Simulation summary

HSE06 gives the Al2BGaN4 (100) surface in I-4 (film 8.5 angstroms in thickness) (remark: doubtful: it includes the strain energy of another functional's geometry) a surface energy of 5.14 J m-2.
r²SCAN predicts that the BiSn2Zn (11-20) surface in R3m (film 8.7 angstroms in thickness) has a surface energy of 0.39 J m-2.
r²SCAN+rVV10 gives the tetragonal FeO6ReSr2 (100) surface (film 11.0 angstroms in thickness) (remark: doubtful: it includes the strain energy of another functional's geometry) a surface energy of 1.47 J m-2.
r²SCAN+D4 predicts that the Ag3BrI2 (100) surface in Imm2 (film 11.3 angstroms in thickness) has a surface energy of 0.18 J m-2.
MACE-MPA-0 (machine-learned potential) predicts that the AlCoCu5 (11-20) surface in R3m (film 5.1 angstroms in thickness) has a surface energy of 1.43 J m-2.
PET-OMAD-S (machine-learned potential) predicts that the (100) surface of Zn2NBr in Pna21 (12.4 Å film) has a surface energy of 0.64 J m-2.
r²SCAN+SOC predicts that the PtY3 (100) surface in Pnma (film 7.0 angstroms in thickness) (remark: doubtful: it includes the strain energy of another functional's geometry) has a surface energy of 1.08 J m-2.
MACE-MPA-0 (machine-learned potential) predicts that the (101) surface of CoIn2 in I4/mcm (8.4 Å film) (remark: doubtful: the cells may differ in a second way, such as a distortion that only some of them made, so their differences needn't come from the stated change) has a surface energy of 0.86 J m-2.
r²SCAN gives the NiSiTh (100) surface in I41md (film 8.1 angstroms in thickness) a surface energy of 1.76 J m-2.
HSE06 predicts that the AgSr2 (101) surface in I4/mcm (film 10.5 angstroms in thickness) (remark: doubtful: it includes the strain energy of another functional's geometry) has a surface energy of 0.41 J m-2.
PET-OMAD-S (machine-learned potential) gives the Pb2S3Sn2Te (100) surface in P-1 (film 13.8 angstroms in thickness) (remark: doubtful: the cells may differ in a second way, such as a distortion that only some of them made, so their differences needn't come from the stated change) a surface energy of 0.42 J m-2.
r²SCAN gives the (110) surface of Heusler ScPd2Sn in Fm-3m (9.2 Å film) a surface energy of 1.23 J m-2.
r²SCAN+rVV10 gives the Cu2LiP2Y (10-10) surface in P-3m1 (film 10.2 angstroms in thickness) a surface energy of 1.82 J m-2.
r²SCAN+SOC gives the Mg8Pt6Sc (11-20) surface in R-3 (film 7.7 angstroms in thickness) (remark: doubtful: it includes the strain energy of another functional's geometry) a surface energy of 1.42 J m-2.
HISS+SOC gives the AsSbSnZn (010) surface in Cc (film 12.9 angstroms in thickness) (remark: doubtful: it includes the strain energy of another functional's geometry) a surface energy of 0.61 J m-2.
r²SCAN gives the CoGaPtTi (100) surface in I-4m2 (film 9.6 angstroms in thickness) a surface energy of 2.32 J m-2.
r²SCAN gives the CsRbSe4Y2 (11-20) surface in P-6m2 (film 6.3 angstroms in thickness) a surface energy of 0.61 J m-2.
LDA predicts that the AgAu (001) surface in Pmma (film 10.0 angstroms in thickness) (remark: doubtful: it includes the strain energy of another functional's geometry) has a surface energy of 1.21 J m-2.
PBEsol predicts that the Hg2SeTe (110) surface in Pmn21 (film 8.0 angstroms in thickness) has a surface energy of 0.29 J m-2.
PBEsol predicts that the Co4Zn (110) surface in I4/m (film 3.9 angstroms in thickness) has a surface energy of 2.93 J m-2.
LDA gives the Pd3Se4Tl2 (001) surface in Fmmm (film 12.0 angstroms in thickness) (remark: doubtful: it includes the strain energy of another functional's geometry) a surface energy of 0.18 J m-2.
SevenNet-0 (machine-learned potential) gives the (11-20) surface of Nb2BAs in P63/mmc (5.0 Å film) a surface energy of 2.23 J m-2.
PET-MAD-S 1.6 (machine-learned potential) gives the Bi4PdRh (101) surface in P4/mmm (film 7.7 angstroms in thickness) a surface energy of 0.50 J m-2.
N12 predicts that the B2NiRh3 (100) surface in C2/m (film 10.9 angstroms in thickness) (remark: doubtful: it includes the strain energy of another functional's geometry) has a surface energy of 2.46 J m-2.